Simulation summary

- InP/In0.8125Ga0.1875As0.0625P0.9375 on InAs0.25P0.75(110): HSE06+SOC conduction-band edge of In0.8125Ga0.1875As0.0625P0.9375 above that of InP -0.043 eV, valence-band edge of InP above that of In0.8125Ga0.1875As0.0625P0.9375 -0.098 eV, theoretical band gap E_g of InP 1.268 eV, theoretical band gap E_g of In0.8125Ga0.1875As0.0625P0.9375 1.128 eV
- GaAs0.875Sb0.125/Al0.5Ga0.5As on GaAs(001): HSE06+SOC conduction-band edge of Al0.5Ga0.5As above that of GaAs0.875Sb0.125 0.394 eV, valence-band edge of GaAs0.875Sb0.125 above that of Al0.5Ga0.5As 0.506 eV, theoretical band gap E_g of GaAs0.875Sb0.125 1.057 eV, theoretical band gap E_g of Al0.5Ga0.5As 1.956 eV
- β-Al1.25Ga0.75O3/β-Al0.25Ga1.75O3 on β-Al0.5Ga1.5O3(−201): a dielectric-dependent hybrid+SOC conduction-band edge of β-Al0.25Ga1.75O3 above that of β-Al1.25Ga0.75O3 -0.882 eV, theoretical band gap E_g of β-Al1.25Ga0.75O3 6.515 eV, theoretical band gap E_g of β-Al0.25Ga1.75O3 5.361 eV
- CdSe/CdS0.5625Se0.4375 on ZnTe(001): HSE06+SOC conduction-band edge of CdS0.5625Se0.4375 above that of CdSe 0.062 eV, valence-band edge of CdSe above that of CdS0.5625Se0.4375 0.208 eV, theoretical band gap E_g of CdSe 1.381 eV, theoretical band gap E_g of CdS0.5625Se0.4375 1.652 eV
- interface of La0.5Bi0.5YO3 with BaZr0.25Sn0.75O3, (001) orientation, at the in-plane lattice constant of BaZr0.25Sn0.75O3: a dielectric-dependent hybrid+SOC (remark: this method failed a lab check: barrier for electrons) conduction-band edge of BaZr0.25Sn0.75O3 above that of La0.5Bi0.5YO3 -1.022 eV
- interface of Al0.5Ga0.5N with GaN, (0001) orientation, at the in-plane lattice constant of Al0.3125Ga0.6875N: HSE06+SOC conduction-band edge of GaN above that of Al0.5Ga0.5N -0.572 eV, theoretical band gap E_g of Al0.5Ga0.5N 4.255 eV, theoretical band gap E_g of GaN 3.272 eV
- interface of GaAs0.625P0.375 with GaP, (110) orientation, at the in-plane lattice constant of GaAs0.1875P0.8125: HSE06+SOC conduction-band edge of GaP above that of GaAs0.625P0.375 0.045 eV, valence-band edge of GaAs0.625P0.375 above that of GaP 0.442 eV, theoretical band gap E_g of GaAs0.625P0.375 1.694 eV, theoretical band gap E_g of GaP 2.181 eV
- interface of GaAs0.0625Sb0.9375 with Al0.125Ga0.875Sb, (110) orientation, at the in-plane lattice constant of GaSb: HSE06+SOC conduction-band edge of Al0.125Ga0.875Sb above that of GaAs0.0625Sb0.9375 0.196 eV, valence-band edge of GaAs0.0625Sb0.9375 above that of Al0.125Ga0.875Sb 0.037 eV, theoretical band gap E_g of GaAs0.0625Sb0.9375 0.481 eV, theoretical band gap E_g of Al0.125Ga0.875Sb 0.714 eV
- interface of In0.9375Al0.0625As with AlAs0.0625Sb0.9375, (110) orientation, at the in-plane lattice constant of GaSb: HSE06+SOC conduction-band edge of AlAs0.0625Sb0.9375 above that of In0.9375Al0.0625As 1.360 eV, valence-band edge of In0.9375Al0.0625As above that of AlAs0.0625Sb0.9375 -0.212 eV, theoretical band gap E_g of In0.9375Al0.0625As 0.334 eV, theoretical band gap E_g of AlAs0.0625Sb0.9375 1.481 eV
- interface of AlAs with AlAs0.3125P0.6875, (110) orientation, at the in-plane lattice constant of AlAs: HSE06+SOC conduction-band edge of AlAs0.3125P0.6875 above that of AlAs -0.213 eV, valence-band edge of AlAs above that of AlAs0.3125P0.6875 0.192 eV, theoretical band gap E_g of AlAs 1.992 eV, theoretical band gap E_g of AlAs0.3125P0.6875 1.971 eV
- interface of Hg0.4375Cd0.5625Se with CdSe, (001) orientation, at the in-plane lattice constant of ZnTe: HSE06+SOC conduction-band edge of CdSe above that of Hg0.4375Cd0.5625Se 0.524 eV, valence-band edge of Hg0.4375Cd0.5625Se above that of CdSe 0.256 eV, theoretical band gap E_g of Hg0.4375Cd0.5625Se 0.601 eV, theoretical band gap E_g of CdSe 1.381 eV
- interface of In0.5Ga0.5P with GaAs, (001) orientation, at the in-plane lattice constant of GaAs: HSE06+SOC conduction-band edge of GaAs above that of In0.5Ga0.5P -0.175 eV, valence-band edge of In0.5Ga0.5P above that of GaAs -0.460 eV, theoretical band gap E_g of In0.5Ga0.5P 1.940 eV, theoretical band gap E_g of GaAs 1.304 eV [expt.: the interface of Ga0.5In0.5P with GaAs: conduction band offset = 221 meV (Ga0.5In0.5P's edge is the higher, film, lattice-matched, from well depth fitted to low-temperature absorption spectrum, infrared intersubband absorption); the interface of In0.5Ga0.5P with GaAs: valence band offset = 0.24 eV (in size, capacitance profiling)]
- interface of PbTiO3 with KTa0.5Nb0.5O3, (001) orientation, at the in-plane lattice constant of KTa0.5Nb0.5O3: a dielectric-dependent hybrid+SOC (remark: this method failed a lab check: barrier for electrons) conduction-band edge of KTa0.5Nb0.5O3 above that of PbTiO3 -0.202 eV
- interface of GaAs with In0.3125Ga0.6875As0.1875P0.8125, (001) orientation, at the in-plane lattice constant of GaAs: HSE06+SOC conduction-band edge of In0.3125Ga0.6875As0.1875P0.8125 above that of GaAs 0.172 eV, valence-band edge of GaAs above that of In0.3125Ga0.6875As0.1875P0.8125 0.315 eV, theoretical band gap E_g of GaAs 1.304 eV, theoretical band gap E_g of In0.3125Ga0.6875As0.1875P0.8125 1.790 eV
- interface of In0.625Al0.375As0.625Sb0.375 with GaAs0.125Sb0.875, (001) orientation, at the in-plane lattice constant of InP: HSE06+SOC conduction-band edge of GaAs0.125Sb0.875 above that of In0.625Al0.375As0.625Sb0.375 0.316 eV, valence-band edge of In0.625Al0.375As0.625Sb0.375 above that of GaAs0.125Sb0.875 -0.437 eV, theoretical band gap E_g of In0.625Al0.375As0.625Sb0.375 0.781 eV, theoretical band gap E_g of GaAs0.125Sb0.875 0.659 eV
- interface of Si0.6875Ge0.28125Sn0.03125 with Si, (001) orientation, at the in-plane lattice constant of Si0.75Ge0.25: HSE06+SOC conduction-band edge of Si above that of Si0.6875Ge0.28125Sn0.03125 -0.242 eV, valence-band edge of Si0.6875Ge0.28125Sn0.03125 above that of Si 0.282 eV, theoretical band gap E_g of Si0.6875Ge0.28125Sn0.03125 0.921 eV, theoretical band gap E_g of Si 0.961 eV
- interface of GaAs with Hg0.5Zn0.5S, (110) orientation, at the in-plane lattice constant of GaAs: HSE06+SOC (remark: this method failed a lab check: barrier for electrons) conduction-band edge of Hg0.5Zn0.5S above that of GaAs -0.752 eV
- Si0.9375Sn0.0625/Si0.09375Ge0.90625 on Si(001): HSE06+SOC conduction-band edge of Si0.09375Ge0.90625 above that of Si0.9375Sn0.0625 0.368 eV, valence-band edge of Si0.9375Sn0.0625 above that of Si0.09375Ge0.90625 -0.701 eV, theoretical band gap E_g of Si0.9375Sn0.0625 0.846 eV, theoretical band gap E_g of Si0.09375Ge0.90625 0.513 eV
- interface of Al0.75Ga0.25N with Al0.4375Ga0.5625N, (0001) orientation, at the in-plane lattice constant of AlN: HSE06+SOC conduction-band edge of Al0.4375Ga0.5625N above that of Al0.75Ga0.25N -0.436 eV, theoretical band gap E_g of Al0.75Ga0.25N 5.042 eV, theoretical band gap E_g of Al0.4375Ga0.5625N 4.265 eV
- interface of In0.3125Ga0.6875As0.375P0.625 with Al0.0625Ga0.9375As, (001) orientation, at the in-plane lattice constant of GaAs: HSE06+SOC conduction-band edge of Al0.0625Ga0.9375As above that of In0.3125Ga0.6875As0.375P0.625 -0.024 eV, valence-band edge of In0.3125Ga0.6875As0.375P0.625 above that of Al0.0625Ga0.9375As -0.205 eV, theoretical band gap E_g of In0.3125Ga0.6875As0.375P0.625 1.603 eV, theoretical band gap E_g of Al0.0625Ga0.9375As 1.373 eV
- interface of In0.3125Ga0.6875P with GaAs, (110) orientation, at the in-plane lattice constant of In0.3125Ga0.6875P: HSE06+SOC conduction-band edge of GaAs above that of In0.3125Ga0.6875P -0.193 eV, valence-band edge of In0.3125Ga0.6875P above that of GaAs -0.554 eV, theoretical band gap E_g of In0.3125Ga0.6875P 2.149 eV, theoretical band gap E_g of GaAs 1.401 eV
- interface of In0.5625Ga0.4375As0.5Sb0.5 with AlSb, (001) orientation, at the in-plane lattice constant of InAs0.6875Sb0.3125: HSE06+SOC conduction-band edge of AlSb above that of In0.5625Ga0.4375As0.5Sb0.5 1.080 eV, valence-band edge of In0.5625Ga0.4375As0.5Sb0.5 above that of AlSb 0.231 eV, theoretical band gap E_g of In0.5625Ga0.4375As0.5Sb0.5 0.125 eV, theoretical band gap E_g of AlSb 1.437 eV
- interface of Si0.6875Ge0.28125Sn0.03125 with Si0.5Ge0.5, (001) orientation, at the in-plane lattice constant of Si0.5Ge0.5: HSE06+SOC conduction-band edge of Si0.5Ge0.5 above that of Si0.6875Ge0.28125Sn0.03125 0.135 eV, valence-band edge of Si0.6875Ge0.28125Sn0.03125 above that of Si0.5Ge0.5 -0.094 eV, theoretical band gap E_g of Si0.6875Ge0.28125Sn0.03125 0.927 eV, theoretical band gap E_g of Si0.5Ge0.5 0.968 eV
- interface of Si with Si0.875Ge0.125, (001) orientation, at the in-plane lattice constant of Si0.875Ge0.125: HSE06+SOC conduction-band edge of Si0.875Ge0.125 above that of Si 0.100 eV, valence-band edge of Si above that of Si0.875Ge0.125 -0.076 eV, theoretical band gap E_g of Si 1.047 eV, theoretical band gap E_g of Si0.875Ge0.125 1.071 eV
- interface of InAs0.375P0.625 with InAs, (001) orientation, at the in-plane lattice constant of InP: HSE06+SOC conduction-band edge of InAs above that of InAs0.375P0.625 -0.300 eV, valence-band edge of InAs0.375P0.625 above that of InAs -0.337 eV, theoretical band gap E_g of InAs0.375P0.625 0.956 eV, theoretical band gap E_g of InAs 0.319 eV
- Zn0.3125Mg0.6875Te/Hg0.6875Zn0.3125Se0.0625Te0.9375 on MgTe(001): HSE06+SOC conduction-band edge of Hg0.6875Zn0.3125Se0.0625Te0.9375 above that of Zn0.3125Mg0.6875Te -1.489 eV, valence-band edge of Zn0.3125Mg0.6875Te above that of Hg0.6875Zn0.3125Se0.0625Te0.9375 -0.772 eV, theoretical band gap E_g of Zn0.3125Mg0.6875Te 2.456 eV, theoretical band gap E_g of Hg0.6875Zn0.3125Se0.0625Te0.9375 0.195 eV
- interface of AlAs0.1875P0.8125 with Al0.25Ga0.75P, (001) orientation, at the in-plane lattice constant of Al0.375Ga0.625P: HSE06+SOC conduction-band edge of Al0.25Ga0.75P above that of AlAs0.1875P0.8125 0.465 eV, valence-band edge of AlAs0.1875P0.8125 above that of Al0.25Ga0.75P -0.281 eV, theoretical band gap E_g of AlAs0.1875P0.8125 2.050 eV, theoretical band gap E_g of Al0.25Ga0.75P 2.234 eV
- InAs0.5625P0.4375/AlAs0.5625Sb0.4375 on InP(001): HSE06+SOC conduction-band edge of AlAs0.5625Sb0.4375 above that of InAs0.5625P0.4375 0.807 eV, valence-band edge of InAs0.5625P0.4375 above that of AlAs0.5625Sb0.4375 -0.021 eV, theoretical band gap E_g of InAs0.5625P0.4375 0.767 eV, theoretical band gap E_g of AlAs0.5625Sb0.4375 1.553 eV
- interface of ZnTe with CdS0.1875Se0.8125, (001) orientation, at the in-plane lattice constant of ZnTe: HSE06+SOC conduction-band edge of CdS0.1875Se0.8125 above that of ZnTe -1.357 eV, valence-band edge of ZnTe above that of CdS0.1875Se0.8125 0.843 eV, theoretical band gap E_g of ZnTe 1.989 eV, theoretical band gap E_g of CdS0.1875Se0.8125 1.474 eV
- interface of Cd0.6875Mg0.3125Se with CdS0.5625Se0.0625Te0.375, (001) orientation, at the in-plane lattice constant of Zn0.9375Mg0.0625Te: HSE06+SOC conduction-band edge of CdS0.5625Se0.0625Te0.375 above that of Cd0.6875Mg0.3125Se -0.137 eV, valence-band edge of Cd0.6875Mg0.3125Se above that of CdS0.5625Se0.0625Te0.375 -0.491 eV, theoretical band gap E_g of Cd0.6875Mg0.3125Se 1.920 eV, theoretical band gap E_g of CdS0.5625Se0.0625Te0.375 1.292 eV
- Cd0.125Mg0.875S/Zn0.875Cd0.125Se on GaAs(001): HSE06+SOC conduction-band edge of Zn0.875Cd0.125Se above that of Cd0.125Mg0.875S -0.462 eV, valence-band edge of Cd0.125Mg0.875S above that of Zn0.875Cd0.125Se -1.448 eV, theoretical band gap E_g of Cd0.125Mg0.875S 4.050 eV, theoretical band gap E_g of Zn0.875Cd0.125Se 2.139 eV
- AlAs0.875P0.125/Al0.25Ga0.75As0.875P0.125 on AlP0.625Sb0.375(001): HSE06+SOC conduction-band edge of Al0.25Ga0.75As0.875P0.125 above that of AlAs0.875P0.125 0.135 eV, valence-band edge of AlAs0.875P0.125 above that of Al0.25Ga0.75As0.875P0.125 -0.449 eV, theoretical band gap E_g of AlAs0.875P0.125 1.844 eV, theoretical band gap E_g of Al0.25Ga0.75As0.875P0.125 1.529 eV